Computed values

At the DFT (r2SCAN) level, Zr5OsC3 (zirconium osmium carbide) in P4/mmm shows a calculated band gap of 0.00 eV.

According to DFT (r2SCAN), HfMo2N (hafnium molybdenum nitride) in P4/nmm has an energy of formation of -0.94 eV per atom.

According to DFT (r2SCAN), CuFe5O8 (copper iron oxide) in R-3m has a volume of 10.4 Å³ per atom.

According to r²SCAN+rVV10, chalcopyrite MgSiAs2 has a density of 3.62 g/cm³, an energy above competing phases of -21 meV/atom and a cohesive energy of 3.60 eV/atom.

At the DFT (PBE) level, Li3YScSi3 (lithium yttrium scandium silicide) in P4/nmm shows a volume of 17.8 Å³ per atom.

At the DFT (r2SCAN) level, NaPdPtZn3 in P-6m2 shows a density of 8.42 g/cm³, an energy above competing phases of 18 meV/atom, a cohesive energy of 3.00 eV/atom and a states at Fermi level of 0.21 per eV per atom.

According to DFT (r2SCAN), BaInSn intermetallic in P6_3/mmc has a density of 5.87 g/cm³, an energy above competing phases of -27 meV/atom, a cohesive energy of 3.27 eV/atom and a states at Fermi level of 0.21 per eV per atom.

At the DFT (r2SCAN) level, TaCoB2 in Pnma (no spin) shows a volume of 9.4 Å³ per atom.

At the DFT (r2SCAN) level, SrMo2As2 (strontium molybdenum arsenide) in I4/mmm shows an energy of formation of -0.57 eV per atom.

According to hybrid DFT (HSE06), Mn3SiN4 in I-42m has a band gap by HSE06 of 0.00 eV.

At the DFT (r2SCAN) level, Ba2MnO5C in Pmc2_1 shows a volume of 14.8 Å³ per atom.

According to DFT (r2SCAN), ordered Ba0.5Sr0.5FeO3 in P6_3mc has a calculated band gap of 0.68 eV.